- Hf2Zr2MoC5 in R3m, neutral C vacancy (V_C) (site 4 of 5), 30-site supercell: hybrid DFT (HSE06) electronic density of states near the Fermi level (within about 0.4 eV) 0.170 states/eV per atom
- TiW2 in Fd-3m: DFT (r2SCAN) electronic density of states near the Fermi level (within about 0.4 eV) 0.467 states/eV per atom
- Hf3Ti4N7 in I4mm, C substituting for N (site 1 of 7), 7.14% C: hybrid DFT (HSE06) electronic density of states near the Fermi level (within about 0.4 eV) 0.290 states/eV per atom
- CoSe in P-3m1, neutral H in an interstitial position (H_i), 36-site supercell: rVV10 electronic density of states near the Fermi level (within about 0.4 eV) 1.032 states/eV per atom
- RhPtCu2 in P4/mmm: hybrid DFT (HSE06) electronic density of states near the Fermi level (within about 0.4 eV) 0.906 states/eV per atom
- ScZrIrAg in F-43m: MS-PBEl electronic density of states near the Fermi level (within about 0.4 eV) 0.699 states/eV per atom
- Mg9Zr3Zn2Cu22 in P31m, intermediate defect pair: DFT (r2SCAN) electronic density of states near the Fermi level (within about 0.4 eV) 0.388 states/eV per atom, energy change ΔE on forming the pair from isolated defects 0.043 eV
- BaCuSnSb in P21/m: hybrid DFT (HSE06) electronic density of states near the Fermi level (within about 0.4 eV) 0.314 states/eV per atom
- TiNiSi4 in C2/m, neutral Ni-on-Ti antisite (Ni_Ti), 36-site supercell: DFT-PBEsol electronic density of states near the Fermi level (within about 0.4 eV) 0.376 states/eV per atom
- A15 Cr3Si, Nb on the Cr site (Nb_Cr), on 1 of 24 sublattice sites: DFT (r2SCAN) electronic density of states near the Fermi level (within about 0.4 eV) 0.637 states/eV per atom
- CaPtAl4 in P21/m, In substituting for Al (4-fold site), 1 in 16: BLYP electronic density of states near the Fermi level (within about 0.4 eV) 0.331 states/eV per atom
- HfZr5Ru4 in P4/mmm, Pt on the Ru site (Pt_Ru) (site 1 of 2), 25% Pt doping: optB88-vdW electronic density of states near the Fermi level (within about 0.4 eV) 0.726 states/eV per atom
- ScCo4Al8 in Immm: AM05 electronic density of states near the Fermi level (within about 0.4 eV) 0.709 states/eV per atom
- Ti6CoS2 in P31m: DFT-PBEsol electronic density of states near the Fermi level (within about 0.4 eV) 0.755 states/eV per atom
- La2Ag2O5 in C2/m, Hg substituting for Ag, 1 in 8: BLYP electronic density of states near the Fermi level (within about 0.4 eV) 0.189 states/eV per atom
- YGaAl2 in P4/mmm, Pb substituting for Al, 1 in 16: HSE12s electronic density of states near the Fermi level (within about 0.4 eV) 0.317 states/eV per atom
- TiRuRhAl in F-43m, Zn substituting for Al, 1 in 8: DFT-PBEsol electronic density of states near the Fermi level (within about 0.4 eV) 0.252 states/eV per atom
- YRu6P4 in P-6m2: DFT (r2SCAN) electronic density of states near the Fermi level (within about 0.4 eV) 0.434 states/eV per atom
- D022 TiAl3 in I4/mmm: DFT (r2SCAN) electronic density of states near the Fermi level (within about 0.4 eV) 0.434 states/eV per atom
- BaGaAl in P3m1: HSE12s electronic density of states near the Fermi level (within about 0.4 eV) 0.528 states/eV per atom
- Nb4Mo5 in I4/mmm, Zr substituting for Nb, 1 in 12: DFT (r2SCAN) electronic density of states near the Fermi level (within about 0.4 eV) 0.613 states/eV per atom
- FeNi2 in P-62m, neutral H in an interstitial position (H_i), 27-site supercell: BEEF-vdW electronic density of states near the Fermi level (within about 0.4 eV) 0.904 states/eV per atom, electron spin polarization in an energy window around EF -51.59 %, cell spin magnetic moment 34.62 μB, highest spin magnetic moment among all atomic sites 2.724 μB
- Rb2LiVF6 in Fm-3m, Co substituting for V, 1 in 4: DFT (LDA) (remark: doubtful: the average over energy may be far from the value at the Fermi level itself, and can even change the other way) electronic density of states near the Fermi level (within about 0.4 eV) 0.420 states/eV per atom, electron spin polarization in an energy window around EF 49.69 %
- YSc2Hf3N6 in C2/m: DFT (r2SCAN) electronic density of states near the Fermi level (within about 0.4 eV) 0.232 states/eV per atom
- TaNbMoP3 in Amm2: DFT-PBEsol electronic density of states near the Fermi level (within about 0.4 eV) 0.306 states/eV per atom
- Lu4Ru7Ge6 in Im-3m, neutral Ru vacancy (V_Ru) (4-fold site), 34-site supercell: DFT-PBEsol electronic density of states near the Fermi level (within about 0.4 eV) 0.752 states/eV per atom
- Cr4AlTe8 in F-43m, neutral Cr vacancy (V_Cr), 26-site supercell: DFT (r2SCAN) electronic density of states near the Fermi level (within about 0.4 eV) 0.381 states/eV per atom, electron spin polarization in an energy window around EF 15.05 %, cell spin magnetic moment 17.63 μB, highest spin magnetic moment among all atomic sites 3.250 μB
- Pt7Cu in Fm-3m, Sc on the Cu site (Sc_Cu), on 1 of 4 sublattice sites: N12 (remark: doubtful) electronic density of states near the Fermi level (within about 0.4 eV) 1.102 states/eV per atom
- Hf3C2Sb in P63/mmc: HSEsol electronic density of states near the Fermi level (within about 0.4 eV) 0.291 states/eV per atom
- IrGaO4 in I41md: hybrid DFT (HSE06) electronic density of states near the Fermi level (within about 0.4 eV) 0.170 states/eV per atom, shear modulus (VRH average) 109.9 GPa, polycrystalline Young's modulus (Hill) 288.3 GPa, C11 485.5 GPa, C12 73.34 GPa, C13 180.5 GPa
- La2WMoC3 in Cm, B on the C site (B_C) (next to 1 Mo and 1 W), 6.67% B doping: HSE12 electronic density of states near the Fermi level (within about 0.4 eV) 0.294 states/eV per atom
- ZrTiPd2Si4 in Pm, Ge substituting for Si (site 4 of 4), 25% Ge: DFT (LDA) electronic density of states near the Fermi level (within about 0.4 eV) 0.463 states/eV per atom